Computed values

crystal, symmetry, system, method, remark, result
MgHfBi, P4/nmm, "(100) surface, 8.7 Å film", r2SCAN meta-GGA, -, calculated bandgap energy 0.0 eV
ordered Sn₀.₂₅Ge₀.₇₅, "C2, no. 5", "neutral germanium-site vacancy (V(Ge)) (site 3 of 5), 36-atom cell, Sn-rich", SCAN, doubtful: it includes the strain energy of another functional's geometry, defect formation energy 2.2 eV
Mn₄Ni₅Pd, "Pmmm, no. 47", -, DFT (PBEsol), -, theoretical density 8.664 g/cm^3; average distance from each atom to its closest neighbor 2.461 angstrom; cell parameter a 2.805 angstrom; b-axis length 3.055 angstrom; cell length c 13.86 angstrom; average bond length from Mn to its 12 closest atoms 2.579 angstrom
Ga₂PdRu(110) slab, "Fm3̄m, no. 225", 8.5 Å film, HSEsol, doubtful: it includes the strain energy of another functional's geometry, surface energy 1.5 J/m2
Ag₂MgS₄Sn, "P4̄2m, no. 111", "chlorine replacing sulfur (Cl(S)), 1 in 16", HISS, -, calculated maximum bandgap in the neighbourhood of the Fermi energy 1.172 eV; calculated highest occupied to lowest unoccupied eigenvalue gap 1.172 eV; total spin moment m_s of the cell 1 Bohr magnetons; max. atomic spin moment m_s 0.215 Bohr magnetons
Sr2Rh4AgSn3, P-4m2, -, r2SCAN+rVV10, -, density of states within about 0.4 eV of the Fermi energy 0.422 states/eV per atom
ordered Cs₀.₇₅Rb₀.₂₅AuO, "Imm2, no. 44", -, MACE-MPA-0 (machine-learned potential), -, polycrystalline transverse sound velocity 1.161 km s⁻¹; Debye temperature derived from elastic moduli 128.1 K
F₆KMnRb(110) slab, "F4̄3m, no. 216", 8.8 Å film, r2SCAN+rVV10, doubtful: it includes the strain energy of another functional's geometry, surface energy 0.3 J/m2
MoS₃Se₇Ta₄, "Cm, no. 8", "arsenic replacing sulfur (As(S)) (site 3 of 3), 1 in 9", HSE06+D3(BJ), -, density of states within about 0.4 eV of the Fermi energy 0.431 states/eV per atom
YF₃ (yttrium fluoride), "P3̄c1, no. 165", "(0001) surface plane, 10.4 Å film", SCAN+rVV10, doubtful: it includes the strain energy of another functional's geometry, surface energy 0.8 J/m2
C₃Si₅, "I4̄2m, no. 121", -, WC, -, calculated highest occupied to lowest unoccupied eigenvalue gap 0.150 eV
Ta₂W(110) slab, "Cmcm, no. 63", 9.4 Å film, HISS, -, calculated bandgap energy 0.0 eV